First-principles data

According to r2SCAN+rVV10, K-doped monoclinic ZrO₂ (P21/c) with K on 6.25% of cation sites and charge-compensating vacancies on 4.69% of O sites (no applied stress, one SQS realization with cell contents Zr₃₀K₂O₆₁) (remark: not checked against measurements) has a mean optical permittivity of 4.72.

At the r2SCAN level, Mg+Ta co-substituted HfO₂ with the tetragonal P42/nmc structure (cation-site fractions: 6.25% Mg, 12.5% Ta) (no applied stress, one SQS realization with cell contents Hf₂₆Ta₄Mg₂O₆₄) (remark: not checked against measurements; the tetragonal cell is distorted, and is tetragonal only on average) shows a mean optical permittivity of 4.73.

At the r2SCAN+rVV10 level, the tetragonal (P42/nmc) phase of ZrO₂ with cation-site La on 12.5% of cation sites and anion-site F on 6.25% of anion sites (no applied stress, one SQS realization with cell contents Zr₂₈La₄O₆₀F₄) (remark: not checked against measurements; the tetragonal cell is distorted, and is tetragonal only on average) shows a mean optical permittivity of 4.88.

At the PBEsol level, Ga-doped monoclinic HfO₂ (P21/c) with Ga on 18.8% of cation sites and charge-compensating vacancies on 4.69% of O sites (no applied stress, one SQS realization with cell contents Hf₂₆Ga₆O₆₁) (remark: not checked against measurements) shows a mean optical permittivity of 4.76.

At the r2SCAN+rVV10 level, polar orthorhombic (Pca21) ZrO2 with Se on 6.25% of the anion sites (stress-free, Zr32O60Se4 cell) (remark: not checked against measurements) shows a mean optical permittivity of 5.65.

At the r2SCAN+rVV10 level, Si:ZrO₂, tetragonal P42/nmc, 12.5% cation-site substitution, dopants ordered into adjacent cation planes in turn perpendicular to the polar-phase c axis (Zr₂₈Si₄O₆₄ supercell, cell shape and volume relaxed to zero stress) (remark: not checked against measurements; the tetragonal cell is distorted, and is tetragonal only on average) shows a mean optical permittivity of 4.87.

At the PBEsol level, Sc/Ta co-substituted Pca2₁ ZrO₂ (Sc on 6.25% of cation sites, Ta on 6.25% of cation sites) (no applied stress, one SQS realization with cell contents Zr₂₈Sc₂Ta₂O₆₄) (remark: not checked against measurements) shows a mean optical permittivity of 5.55.

According to HSE06, La/Nb co-substituted Pca2₁ ZrO₂ (La on 6.25% of cation sites, Nb on 6.25% of cation sites) (no applied stress, one SQS realization with cell contents Zr₂₈La₂Nb₂O₆₄) (remark: not checked against measurements) has a mean optical permittivity of 4.72.

According to r2SCAN, P21/c monoclinic Hf₀.₅Zr₀.₅O₂ with 12.5% Gd and 6.25% Ti cation-site substitution and 3.12% compensating O-site vacancies (no applied stress, one SQS realization with cell contents Hf₁₃Zr₁₃Gd₄Ti₂O₆₂) (remark: not checked against measurements) has a mean optical permittivity of 4.66.

At the r2SCAN level, Si+Ce co-substituted HfO₂ with the tetragonal P42/nmc structure (cation-site fractions: 6.25% Si, 6.25% Ce) (no applied stress, one SQS realization with cell contents Hf₂₈Si₂Ce₂O₆₄) (remark: not checked against measurements; the tetragonal cell is distorted, and is tetragonal only on average; the cell is held, and may deform if free) shows a mean optical permittivity of 4.75.

According to r2SCAN+rVV10, tetragonal P42/nmc HfO₂ with La substituting 6.25% of the cation sites and charge-compensating vacancies on 1.56% of the O sites (epitaxial constraint: polar phase (111), biaxial strain 0%, orientation of lowest energy for this phase, 1 SQS, Hf₃₀La₂O₆₃) (remark: not checked against measurements; the tetragonal cell is distorted, and is tetragonal only on average) has a mean optical permittivity of 4.71.

At the LDA level, tetragonal (P42/nmc) Hf0.5Zr0.5O2 (clamped to the polar phase's (101) plane at -3% biaxial strain, in its own lowest orientation, one quasi-random Hf16Zr16O64 cell) (remark: not checked against measurements) shows a mean optical permittivity of 5.41.

At the PBEsol level, tetragonal P42/nmc HfO₂ with Y substituting 12.5% of the cation sites and charge-compensating vacancies on 3.12% of the O sites (epitaxial constraint: polar phase (111), biaxial strain 0%, orientation of lowest energy for this phase, 1 SQS, Hf₂₈Y₄O₆₂) (remark: not checked against measurements; the tetragonal cell is distorted, and is tetragonal only on average) shows a mean optical permittivity of 5.02.

At the HSE06 level, Pr-doped monoclinic HfO₂ (P21/c) with Pr on 6.25% of cation sites and charge-compensating vacancies on 1.56% of O sites (no applied stress, one SQS realization with cell contents Hf₃₀Pr₂O₆₃) (remark: not checked against measurements) shows a mean optical permittivity of 4.24.

At the LDA level, La+W co-substituted ZrO₂ with the tetragonal P42/nmc structure (cation-site fractions: 6.25% La, 3.12% W) (no applied stress, one SQS realization with cell contents Zr₂₉La₂WO₆₄) (remark: not checked against measurements) shows a mean optical permittivity of 5.59.

At the r2SCAN level, (Al,Gd):HfO₂, tetragonal P42/nmc, 3.12% Al plus 3.12% Gd cation-site substitution with compensating vacancies on 1.56% of O sites (no applied stress, one SQS realization with cell contents Hf₃₀AlGdO₆₃) (remark: not checked against measurements; the tetragonal cell is distorted, and is tetragonal only on average) shows a mean optical permittivity of 4.60.